Computed values

Q: What does HSE06+D3 give for C₁₀H₈I₂N₂Pt (space group C2/c) (at 2 GPa)?
A: The computed minimum direct band gap is 2.463 eV.

Q: What does HSE06 give for aluminium titanate (space group Pnnm) (+3% biaxial strain in the (010) plane)?
A: The first-shell Ti bond distance (max.) is 1.831 Å and the strain perpendicular to the (010) plane is -2.367 %.

Task: estimate the M05-2X result for CrSrF₄ (space group I4/mcm) (spins ferromagnetic).
Answer: computed band gap 7.77 eV

Q: What does HSE06 give for Lu2Nb2O7 (space group Fd-3m)?
A: The computed band gap is 0.00 eV.